Simulation summary

- intermediate of the gas-phase ligand exchange Cu(Me-amd) + BH3 → CuH + BH2N(C(CH3)(NCH3))(CH3), singlet, with both the old and the new bonds; Me-amd: N,N'-dimethylacetamidinate: PBE0-D3(BJ)//ωB97X-D3(BJ) (remark: not checked against measurements) enthalpy at 298 K with respect to the infinitely separated reactants -279.9 kJ mol⁻¹
- intermediate formed when InF3 undergoes gas-phase ligand exchange with Al(CH3)2Cl to yield InClF2 and Al(CH3)2F, singlet, both breaking and forming bonds present: ωB97M-V//ωB97X-D3(BJ) (remark: not checked against measurements) enthalpy at 298 K with respect to the infinitely separated reactants -209.1 kJ mol⁻¹
- entrance-channel complex of the gas-phase Rh(CH2CHCH2)(CO)2 + Zn(C2H5)2 → Rh(C2H5)(CO)2 + Zn(CH2CHCH2)(C2H5) exchange reaction, calculated as a singlet: PBE0-D3(BJ)//ωB97X-D3(BJ) (remark: not checked against measurements) enthalpy at 298 K with respect to the infinitely separated reactants -30.1 kJ mol⁻¹
- MoF6···Si(NH2)4 reactant complex leading to Mo(NHSi(NH2)3)F5 and HF in the gas phase, singlet; second reactant: a molecular model of an amino group; surface modeled: silicon nitride: PBE0-D3(BJ)//ωB97X-D3(BJ) (remark: not checked against measurements) enthalpy at 298 K with respect to the infinitely separated reactants -57.3 kJ mol⁻¹